DFT results

Formula, Space group, Case, Functional, Remark, Result
ScAl, Pm-3m, "randomly placed Sc atoms on Al sites, 6.1 per 100 lattice sites, or 12% of the Al sites", DFT-PBEsol, -, typical d_NN(Al–Al) 3.30 angstrom; typical interatomic distance from aluminum to the closest scandium atom 2.88 angstrom; typical d_NN(Sc–Sc) 3.05 angstrom
beryllium–silver neutral-atom pair in isolation, -, "lowest electronic state found, classical scattering by the repulsive part of the potential, by centre-of-mass energy", scalar-relativistic PBE0, not checked against measurements, elastic momentum-transfer cross section Q_m at 100 eV 2.27 Å²; elastic momentum-transfer cross section Q_m at 300 eV 1.26 Å²; elastic momentum-transfer cross section Q_m at 1000 eV 0.555 Å²; elastic momentum-transfer cross section Q_m at 3000 eV 0.233 Å²
monoclinic hafnium oxide, P2_1/c, "N–H defect pair (N_O–H_i), charge +2, at a 3-fold site of O, C1 symmetry, local vibrational mode: the highest of 3, mainly a stretch of N-H", PBEsol at r2SCAN's lattice, -, ω_harm 3243 cm⁻¹
Hf(CH3NCH2)(N(CH3)2) adsorbed on Si-terminated HfSi(210) (axes b < c < a), -, -, r2SCAN+rVV10//rev-vdW-DF2, the same calculation in rev-vdW-DF2 missed its lab check, "reaction energy to form it from solid hafnium and gaseous CH4, NH3 and H2 1.93 eV"
Cl-covered Si(001)-2×1 with rebonded SB steps, -, "reaction Si2H6(g) + Cl* → SiH3* + SiH3Cl(g) (exchange with a surface group; the two bonds swap partners) at a surface Si atom that is rebonded to a step, 4.73 nm² cell", HSE06-D3(BJ)//r2SCAN+rVV10, not checked against measurements, energy barrier measured from the adsorbed state 2.25 eV; apparent barrier referenced to separated reactants 1.86 eV
"SiH3(NMe2) adsorbed on Si0.5Ge0.5(100)-(2×1), with one Cl on each dimer atom", -, "coverage 0.82 per nm², intact", r2SCAN+rVV10, not checked against measurements; one random arrangement of the alloy, E_ads (negative for stable adsorption) -0.33 eV
TaCl4(NC4H8) → TaCl3(NC4H8) + Cl (gas phase), -, ligand: pyrrolidino, ωB97M-V//ωB97X-D3(BJ), not checked against measurements, energy required to break the bond at T = 0 K 3.84 eV
low-density amorphous InGaZnO4 (5.53 g/cm³), -, "O atom (bonded to 2 In, 1 Ga and 1 Zn; 2.66 Å from the defect) at interstitial H (charge -1; as H on metal; nearest metals Ga at 1.6 Å, In at 2.5 Å, In at 2.5 Å, Zn at 2.6 Å and Ga at 2.6 Å)", DFT (r2SCAN), such values missed their lab check; a learned potential made the glass; usually not the lowest form at this charge, C_Q (e²qQ/h) of ¹⁷O -1.82 MHz; η (EFG) 0.76
amorphous oxide of In and Zn in the atomic ratio 1:5, -, "O atom (bonded to 4 Zn; 3.58 Å from the defect) at an O vacancy (charge 0; the missing O was bonded to 1 In and 3 Zn; nearest metals Zn at 1.6 Å, Zn at 1.7 Å, In at 2.2 Å, Zn at 2.6 Å and Zn at 3.1 Å)", LAK on r2SCAN geometries, such values missed their lab check; a learned potential made the glass, C_Q (e²qQ/h) of ¹⁷O 2.48 MHz
gas-phase fragmentation Zn(SiH3)⁺ → SiH3⁺ + Zn, -, -, ωB97M-V//ωB97X-D3(BJ), not checked against measurements, dissociation energy at 0 K 1.80 eV
transition state of the gas-phase ligand exchange Ru(Me-amd)2(CO)2 + AlH3 → RuH(Me-amd)(CO)2 + AlH2(Me-amd), -, "singlet path, step 1 of 2; Me-amd: N,N'-dimethylacetamidinate", ωB97X-D3(BJ), -, imag. freq. (abs. value) 200 cm⁻¹; additional inter-reactant Ru–Al bond distance 3.13 angstrom; Mayer bond order of the additional Ru–Al bond between the two reactants 0.12; Hirshfeld group charge Q of the atoms originating from the first reactant 0.34 e
diffusion of the Cu self-interstitial along the coincidence interface of Al-terminated θ-CuAl2(001) with two sheets of graphene, -, "matched at 3:20 surface cells, rotated by 15°, graphene strained by 3.5% and -0.4%", RPBE+D4, the same calculation in r2SCAN missed its lab check; an idealized interface; its dispersion energy is unsure, "ΔE_seg (reference: same defect in bulk CuAl2, negative = segregation favored) -0.67 eV"